First-principles data

the reaction CH3CH2OH* + F* → CH3CH2O* + HF* on Ru(0001)
functional: rev-vdW-DF2
d_TS(O-H), breaking bond: 2.06 Å
H-F bond length in the transition state (forming bond): 0.96 Å
imaginary frequency of the transition state (magnitude, rigid slab): 242 cm-1
total net Bader charge of the adsorbed species in the TS geometry: -0.55 e
change in forward activation energy on including zero-point energy: -0.05 eV